First-principles data

According to r2SCAN+U+rVV10, CoPbCsCl5 (space group C2/c) has a magnitude of the spin contribution to the cobalt magnetic moment in the presence of SOC of 2.60 Bohr magnetons.
At the r2SCAN+rVV10 level, PuCsHBr6 (space group P1) shows an enthalpy of formation of -1.4 eV atom⁻¹.